Calculated properties

hydroxylated monoclinic HfO<sub>2</sub>(-111) slab carrying 2.3 terminal OH groups, 2.3 bridging OH groups and 2.3 H<sub>2</sub>O molecules per square nanometer of surface, surface O atom (bonded to H and Hf, and to Sn of the adsorbate; level with the adsorbate-free surface's top heavy atom; one of 2 alike) beside reacted Sn(NMe2)4 (turned into C8H25N4Sn (with H from the slab, on Hf and O)), surface concentration Γ = 0.76 nm⁻² | r2SCAN ΔSCF on r2SCAN+rVV10 geometries (remark: its lab check passed, but had no case like this; other products may be lower) | core-level O 1s binding energy (from the vacuum level of the adsorbate-free surface, calibrated to one measured line): 536.48 eV | core-level O 1s binding-energy shift (relative to the substrate's own line): 1.74 eV | initial-state part of the O 1s shift (relative to the substrate's own line): 0.89 eV | final-state (screening) part of the O 1s shift (relative to the substrate's own line): 0.85 eV